DFT results

Formula	Case	Theory	Remark	Result
tetragonal (P4mm) PbTiO3(001) sandwiched between RuO2-terminated SrRuO3(001) electrodes under short-circuit conditions	17 cation planes thick, ending in PbO, cubic perovskite SrRuO3 strained to fit the film, abrupt single-domain model, with Ca in place of all the outermost cations at its top interface, at the bottom electrode	spin-polarized r2SCAN+rVV10 on geometries relaxed without spin	the same calculation in r2SCAN+rVV10 missed its lab check; sensitive to spin; a band edge is near the Fermi level in r2SCAN+rVV10, so carriers may spill into the film; includes any change in the interface's bonding	change in the electron barrier on polarization switching (pointing away from the electrode minus toward it) 1.08 eV
CH2CCH2(ads) → CH2CCH(ads) + H(ads) on HfN(100) with mixed Hf/N termination	-	rev-vdW-DF2	not checked against measurements	reaction energy (each species adsorbed separately) 0.19 eV
alpha-quartz GeO2	substitutional Mg on the Ge site, charge +1, spin 3/2, about C2 symmetry, nucleus: Mg with 4 O at 1.90 to 1.97 Å, part of the defect, 1.97 Å from the atom with the most spin	HSE06	a lower, rearranged state exists; the ground state is unsure	quadrupole coupling eQVzz/h of ²⁵Mg 7.52 MHz; field-gradient asymmetry η 0.02; net spin on the atom (in its Voronoi cell) -0.013 electrons; net s spin on the atom (in its PAW sphere) -0.006 electrons; net p spin on the atom (in its PAW sphere) -0.007 electrons
SiCl4 adsorbed on Si-terminated Mo3Si(110) precovered with 5.9 Si per nm²	1.35 nm² cell	rev-vdW-DF2	-	net Bader charge on the adsorbate -0.04 e; work function change on adsorption -0.06 eV; highest harmonic wavenumber of the adsorbate 593 cm-1
a-InGaZnO (In:Ga:Zn = 2:3:1)	Ga atom (bonded to 4 O; 3.90 Å from the defect) at interstitial H (charge -1; as a hydroxyl; nearest metals In at 2.6 Å, Ga at 2.8 Å, In at 2.9 Å, Ga at 3.0 Å and In at 3.1 Å)	LAK on r2SCAN geometries	such values missed their lab check; a learned potential made the glass; metals trap two of the electrons, and in HSE06 such forms are almost never as stable as charge +1; includes a lasting rearrangement of the glass	quadrupole coupling C_Q of ⁷¹Ga 14.4 MHz
an O vacancy near the interface of orthorhombic Hf0.5Zr0.5O2(100) on amorphous Al2O3	3.3 Å into the orthorhombic Hf0.5Zr0.5O2 from interface 1, at a site bonded to 1 Hf + 2 Zr	TASK	one site in one model; the same calculation in HSE06 missed its lab check	transition level above valence band of orthorhombic Hf0.5Zr0.5O2 (+2/+1) 3.35 eV; transition level above valence band of orthorhombic Hf0.5Zr0.5O2 (+1/0) 3.89 eV; transition level above valence band of orthorhombic Hf0.5Zr0.5O2 (0/-2) 4.84 eV
Ru replacing W at the (114)[1-10] STGB in C11b WSi2	one solute atom per 0.82 nm²	PBEsol	not checked against measurements	Rice-Wang change in the work of separation per solute atom (negative if embrittling) (solute at its most stable site on either fracture surface) -0.26 eV
Al-W co-doped m-Hf0.5Zr0.5O2 (P21/c), 6.25 cat% Al and 3.12 cat% W	stress-free, one quasi-random Zr15Hf14Al2WO64 cell	HSE06 on r2SCAN+rVV10 geometries	not checked against measurements	theoretical band gap (counting any defect levels) 3.87 eV
1H-MoTe2 monolayer, free-standing, with one top-side Te point vacancy and one Sn atom	where it lands from below	r2SCAN+rVV10	this method missed its lab check	height above the sheet's mid-plane -3.50 Å
a-InGaZnO (In:Ga:Zn = 1:3:6)	In atom (neighbours O at 2.12, 2.14, 2.18 and 2.20 Å; H at 1.84 Å; nearest metal Zn at 3.24 Å; 1.84 Å from the defect) at an O vacancy holding two H (charge 0; as two H on metals; the missing O was bonded to 3 In and 1 Zn; nearest metals Zn at 2.3 Å, In at 2.3 Å, In at 2.4 Å, In at 2.5 Å and In at 3.0 Å)	LAK ΔSCF on r2SCAN geometries	not checked against measurements; a learned potential made the glass	core-level In 3d binding-energy shift (relative to its element's mean in the defect-free film) 0.39 eV
loss of one H atom from adsorbed CH3CH2CH to the Rh(100) surface, leaving CH3CH2C* and H*	-	harmonic transition-state theory on rev-vdW-DF2	this method missed its lab check on barriers	log10 of the forward rate constant in s⁻¹ (200 °C) 12.9; log10 of the forward rate constant in s⁻¹ (300 °C) 12.9; log10 of the forward rate constant in s⁻¹ (400 °C) 12.9; log10 of the backward rate constant in s⁻¹ (300 °C, per site at unit coverages) 5.3
reaction [V(H2O)6]³⁺ + H3SiO4⁻ ⇌ [V(H3SiO4)(H2O)5]²⁺ + H2O in aqueous solution	ligand, in any protonation state: silicate	PBE0-D3(BJ)/SMD//B3LYP-D4 with 12 explicit outer waters	the same calculation in ωB97M-V/SMD missed its lab check; the method's mean absolute error on like measurements is 3.3 log units	log10 of the binding constant at 25 °C 5.9